{"compound": "B₃AlN₂As₂", "space_group": "Pm, no. 6", "method": "TASK", "harmonic average of the effective mass of holes over crystal directions [m₀]": 0.277}
{"compound": "SnCa₂Ba₄GeTe₈", "space_group": "C2/m, no. 12", "system": "+4.5% [001]/[010] shear strain", "method": "r²SCAN", "remark": "doubtful", "harmonic average of the effective mass of holes over crystal directions [m₀]": 0.793}